Calculated properties

Within r2SCAN molecular dynamics, the recoil ejection of H2O from the surface of amorphous HfO2 with 6.7 OH per nm², then modified (added HF: 6.7 per nm²) (1.017 eV recoil of H2O as a whole along the outward surface normal, no covalent bonds to the surface, H outermost, 1.19 nm² cell, 0 K, single trajectory) (remark: may be off, as the trajectory didn't conserve energy well; a learned potential made the glass) is found to have a net restoring force F acting on the recoiling H2O at 16.3 fs of 0.53 eV/Å, a net restoring force F acting on the recoiling H2O at 34.3 fs of 0.42 eV/Å, a net restoring force F acting on the recoiling H2O at 56.8 fs of 0.25 eV/Å, a net restoring force F acting on the recoiling H2O at 82.3 fs of 0.17 eV/Å and a net restoring force F acting on the recoiling H2O at 112.3 fs of 0.08 eV/Å.